Calculated properties

Calculations on hexagonal CaO [P6_3/mmc] with DFT (r2SCAN) yield an elastic stiffness constant C11 of 217 GPa, an elastic stiffness constant C12 of 67.1 GPa, an elastic stiffness constant C13 of 53.3 GPa, an elastic stiffness constant C33 of 256 GPa and an elastic stiffness constant C44 of 58.0 GPa. Calculations on HfPdAl [P-62m] with DFT (r2SCAN) yield an elastic stiffness constant C11 of 245 GPa, an elastic stiffness constant C12 of 98.5 GPa, an elastic stiffness constant C13 of 130 GPa, an elastic stiffness constant C33 of 189 GPa and an elastic stiffness constant C44 of 97.9 GPa. With r2SCAN+rVV10, we obtain for tetragonal Fr2TeBr4Cl2 [I4/mmm] an elastic stiffness constant C11 of 27.8 GPa, an elastic stiffness constant C12 of 6.5 GPa, an elastic stiffness constant C13 of 10.1 GPa, an elastic stiffness constant C33 of 22.4 GPa, an elastic stiffness constant C44 of 10.0 GPa and an elastic stiffness constant C66 of 5.2 GPa. Calculations on monoclinic K2Sb4S7 [C2/c] with r2SCAN+rVV10 yield an elastic stiffness constant C44 of 12.6 GPa, an elastic stiffness constant C55 of 17.4 GPa, an elastic stiffness constant C66 of 9.6 GPa, an elastic stiffness constant C15 of -9.7 GPa, an elastic stiffness constant C25 of -0.2 GPa and an elastic stiffness constant C35 of -3.2 GPa. Calculations on orthorhombic Y4PSe3 [Cmmm] with DFT (r2SCAN) yield an elastic stiffness constant C11 of 141 GPa, an elastic stiffness constant C12 of 26.2 GPa, an elastic stiffness constant C13 of 76.6 GPa, an elastic stiffness constant C22 of 191 GPa, an elastic stiffness constant C23 of 26.2 GPa and an elastic stiffness constant C33 of 147 GPa. Calculations on Mg2TaPt3Sb3 [Cc] with DFT (r2SCAN) yield an elastic stiffness constant C44 of 50.4 GPa, an elastic stiffness constant C55 of 50.5 GPa, an elastic stiffness constant C66 of 58.1 GPa, an elastic stiffness constant C15 of 9.4 GPa, an elastic stiffness constant C25 of -8.7 GPa and an elastic stiffness constant C35 of -1.7 GPa. With DFT (r2SCAN), we obtain for orthorhombic IrCu2Al4 [Cmmm] an elastic stiffness constant C11 of 242 GPa, an elastic stiffness constant C12 of 105 GPa, an elastic stiffness constant C13 of 100 GPa, an elastic stiffness constant C22 of 309 GPa, an elastic stiffness constant C23 of 75.5 GPa and an elastic stiffness constant C33 of 242 GPa. Calculations on triclinic Hf3ZrO8 [P1] with DFT (r2SCAN) yield an elastic stiffness constant C24 of 1.5 GPa, an elastic stiffness constant C25 of 0.3 GPa, an elastic stiffness constant C26 of 2.7 GPa, an elastic stiffness constant C34 of -0.8 GPa, an elastic stiffness constant C35 of 0.1 GPa and an elastic stiffness constant C36 of 0.1 GPa. Calculations on orthorhombic LaScS3 [Pnma] with DFT (r2SCAN) yield an elastic stiffness constant C44 of 52.1 GPa, an elastic stiffness constant C55 of 39.3 GPa and an elastic stiffness constant C66 of 58.3 GPa. With DFT (r2SCAN), we obtain for K4Al3Si3O12 [P-43n] an elastic stiffness constant C11 of 92.0 GPa, an elastic stiffness constant C12 of 35.8 GPa and an elastic stiffness constant C44 of 40.5 GPa. Calculations on orthorhombic CuCoIrS4 [Imma] with DFT (r2SCAN) yield an elastic stiffness constant C11 of 175 GPa, an elastic stiffness constant C12 of 91.2 GPa, an elastic stiffness constant C13 of 92.7 GPa, an elastic stiffness constant C22 of 204 GPa, an elastic stiffness constant C23 of 90.8 GPa and an elastic stiffness constant C33 of 190 GPa. Calculations on monoclinic SrAg2GeF8 [P2/m] with DFT (r2SCAN) yield an elastic stiffness constant C44 of 12.0 GPa, an elastic stiffness constant C55 of 11.4 GPa, an elastic stiffness constant C66 of 15.6 GPa, an elastic stiffness constant C15 of -8.3 GPa, an elastic stiffness constant C25 of -3.3 GPa and an elastic stiffness constant C35 of -11.8 GPa. With DFT (r2SCAN), we obtain for orthorhombic Er6Ni2Sn [Immm] an elastic stiffness constant C44 of 28.2 GPa, an elastic stiffness constant C55 of 27.9 GPa and an elastic stiffness constant C66 of 30.7 GPa. With DFT (r2SCAN), we obtain for cubic PbZr3O4F6 [Fm-3m] an elastic stiffness constant C11 of 260 GPa, an elastic stiffness constant C12 of 132 GPa and an elastic stiffness constant C44 of 80.3 GPa. Calculations on orthorhombic Cd3SeS2 [Fdd2] with r2SCAN+rVV10 yield an elastic stiffness constant C44 of 23.7 GPa, an elastic stiffness constant C55 of 23.6 GPa and an elastic stiffness constant C66 of 8.3 GPa. Calculations on tetragonal Mn2Co2NiIrAl2 [P-4m2] with DFT (r2SCAN) yield an elastic stiffness constant C11 of 367 GPa, an elastic stiffness constant C12 of 58.4 GPa, an elastic stiffness constant C13 of 147 GPa, an elastic stiffness constant C33 of 284 GPa, an elastic stiffness constant C44 of 151 GPa and an elastic stiffness constant C66 of 65.6 GPa. Calculations on monoclinic Rb2Sc2PaS6 [C2/m] with r2SCAN+rVV10 yield an elastic stiffness constant C46 of 7.0 GPa. With r2SCAN+rVV10, we obtain for tetragonal CaY2Sb2 [P4/mbm] an elastic stiffness constant C11 of 112 GPa, an elastic stiffness constant C12 of 30.2 GPa, an elastic stiffness constant C13 of 36.5 GPa, an elastic stiffness constant C33 of 123 GPa, an elastic stiffness constant C44 of 39.9 GPa and an elastic stiffness constant C66 of 48.0 GPa. Calculations on orthorhombic TiSnO4 [Cmmm] with DFT (r2SCAN) yield an elastic stiffness constant C11 of 470 GPa, an elastic stiffness constant C12 of 12.0 GPa, an elastic stiffness constant C13 of 167 GPa, an elastic stiffness constant C22 of 439 GPa, an elastic stiffness constant C23 of 141 GPa and an elastic stiffness constant C33 of 472 GPa. With DFT (r2SCAN), we obtain for triclinic Lu5Y11O24 [P1] an elastic stiffness constant C45 of 9.6 GPa, an elastic stiffness constant C46 of 0.5 GPa and an elastic stiffness constant C56 of 0.5 GPa. Calculations on orthorhombic ScRhAgAu [Pmmm] with DFT (r2SCAN) yield an elastic stiffness constant C11 of 223 GPa, an elastic stiffness constant C12 of 126 GPa, an elastic stiffness constant C13 of 119 GPa, an elastic stiffness constant C22 of 217 GPa, an elastic stiffness constant C23 of 109 GPa and an elastic stiffness constant C33 of 210 GPa. With DFT (r2SCAN), we obtain for triclinic Sc2Te2S2O13 [P-1] an elastic stiffness constant C24 of 0.0 GPa, an elastic stiffness constant C25 of -3.3 GPa, an elastic stiffness constant C26 of 11.4 GPa, an elastic stiffness constant C34 of -6.5 GPa, an elastic stiffness constant C35 of -8.3 GPa and an elastic stiffness constant C36 of 9.7 GPa. With r2SCAN+U, we obtain for rhombohedral Mn3Cr(PO4)6 [R3] an elastic stiffness constant C11 of 158 GPa, an elastic stiffness constant C12 of 24.6 GPa, an elastic stiffness constant C13 of 49.8 GPa, an elastic stiffness constant C33 of 113 GPa, an elastic stiffness constant C44 of 57.1 GPa and an elastic stiffness constant C14 of -5.6 GPa. With r2SCAN+rVV10, we obtain for monoclinic K4P2S6 [P2_1/c] an elastic stiffness constant C44 of 13.4 GPa, an elastic stiffness constant C55 of 9.1 GPa, an elastic stiffness constant C66 of 7.5 GPa, an elastic stiffness constant C15 of -0.1 GPa, an elastic stiffness constant C25 of 1.2 GPa and an elastic stiffness constant C35 of 2.8 GPa.